compound; system; method; remark; length of the O–C bond [Å]; closest O–Ti contact distance to the surface [Å]; max. O-Ti bond length (adsorbate-substrate) [Å]; perpendicular height above the outermost heavy atom of the adsorbate-free substrate [Å]
adsorbate-free Ti (0001) facet; "O atom (in CH3O; bonded to C, and to 3 Ti of the surface) of reacted MeOH (split into CH3O (on Ti) and H (on Ti)), coverage 0.84 per nm²"; r²SCAN+rVV10; other products may be lower; 1.44; 2.08; 2.10; 1.3